Computed values

Calculations on Al5InGa2N2As6 (space group Pm) with PET-MAD-S 1.6 (machine-learned potential) yield an atomic volume of 19.6 Å³/atom.

With GGA-PBEsol, we obtain for SnGe3 (space group P3m1) an atomic volume of 25.7 Å³/atom.

With PBE+D3, we obtain for Hg3S2Te (space group C2) a calculated smallest direct gap of 0.528 eV.

Calculations on Al5P2As3 (space group R3m) (+1% biaxial strain in the (0001) plane) with DFT-LDA yield a hole eff. mass (directional harmonic avg.) of 0.273 m_0, a ΔE vs. the undeformed cell of 2.303 meV per atom and a ⟨σ∥⟩ (tension positive) of 1.724 GPa.

Calculations on NbW2MoS8 (space group Pmm2) (same cell size and shape as NbW2MoSe8) with GGA-PBEsol yield an electronic density of states near the Fermi level (within about 0.4 eV) of 0.220 states/eV per atom.

With GGA-PBEsol, we obtain for Gd2CuO4 (space group I4/mmm) (uniaxial [110] strain of -1%) a maximum site-projected spin moment of 6.772 μB, a ΔE vs. the undeformed cell of 1.369 meV per atom and a uniaxial stress σ (positive in tension) of -3.218 GPa.

Calculations on RuNbN2 (space group P2/m) (same cell size and shape as TaNbN2) with DFT-LDA yield an electronic density of states near the Fermi level (within about 0.4 eV) of 0.586 states/eV per atom.

Calculations on Hf2VN3 (space group P-3m1) (ε_biax = +1.2% in the (11-20) plane) with MACE-MPA-0 (machine-learned potential) yield a ΔE vs. the undeformed cell of 4.128 meV per atom and a ⟨σ∥⟩ (tension positive) of 5.021 GPa.

Calculations on Hf5SiN8 (space group F-43m) with r²SCAN yield a hole eff. mass (directional harmonic avg.) of 0.729 m_0.

With GGA-PBEsol, we obtain for Ru7Co (space group Pmmm) (+2.4% biaxial strain in the (001) plane) a calculated band gap of 0.00 eV.

Calculations on TiWN2 (space group R-3m) (at 4 GPa) with GGA-PBEsol yield an electronic density of states near the Fermi level (within about 0.2 eV) of 0.510 states/eV per atom.

Calculations on Ag4V3CoO8 (space group C2/m) with r²SCAN yield a maximum site-projected spin moment of 2.630 μB.

Calculations on CuAu-I-type PtMn (ε_biax = +0.5% in the (110) plane) with r²SCAN (remark: not the ground state) yield a magnetic moment of 2.21 μB per atom.

Calculations on CuAu-ordered GaP0.5As0.5 (space group P-4m2) with PET-OMat-S (machine-learned potential) yield a G_Hill of 42.43 GPa, a polycrystalline Young's modulus (Hill) of 104.7 GPa, a second-order elastic constant C11 of 129.5 GPa, a second-order elastic constant C12 of 21.04 GPa, a second-order elastic constant C13 of 45.54 GPa and a second-order elastic constant C33 of 106.6 GPa.

With GGA-PBE, we obtain for layered perovskite Sr2MoO4 an atomic volume of 14.3 Å³/atom.

Calculations on cubic CsSnCl3 with PET-OMat-S (machine-learned potential) yield a bulk modulus of 22 GPa.

Calculations on Be2Zn2S3Se (space group P3m1) with GGA-PBE yield a lowest ω_opt(Γ) (< 0 if imaginary) of 51.23 cm^-1, a relative permittivity εr (electronic contribution, averaged over directions) of 5.875, a n_avg (long-wavelength limit, mean over directions) of 2.424 and a double refraction (ne − no) of 0.032.

With PBE+D3(BJ), we obtain for ScNbSe4 (space group P-6m2) (+1.2% biaxial strain in the (0001) plane) an electronic density of states near the Fermi level (within about 0.2 eV) of 1.080 states/eV per atom and a ⟨σ∥⟩ (tension positive) of 1.468 GPa.

Calculations on Pb2CaTa3O9 (space group P4/mmm) (ε_biax = +1% in the (001) plane) with PET-MAD-S 1.6 (machine-learned potential) yield an atomic volume of 13.4 Å³/atom.

Calculations on SnSi3C4 (space group P3m1) (+1.5% biaxial strain in the (0001) plane) with GLLB-SC yield a calculated smallest direct gap of 3.507 eV.

With PET-OMAD-S (machine-learned potential), we obtain for w-BN (space group P63mc) (+3% uniaxial strain along [11-20]) a ΔE vs. the undeformed cell of 13.29 meV per atom and a uniaxial stress σ (positive in tension) of 23.43 GPa.

Calculations on K2S (space group Fm-3m) with GW (G₀W₀@PBEsol) yield a calculated smallest direct gap of 4.053 eV.

Calculations on Ta3VO10 (space group Pm) with DFT-LDA yield a lattice parameter along the a axis of 6.584 angstrom, a c-axis lattice parameter of 7.561 angstrom, a ρ of 6.906 g/cm3 and an angle β between the conventional lattice vectors a and c of 103.4 degrees.

Calculations on a 2D form of ordered GaTe0.5Se0.5 (ε = +2% along the shortest lattice translation, zero transverse strain) with r²SCAN (remark: doubtful) yield a valence band maximum below the vacuum level of 5.95 eV.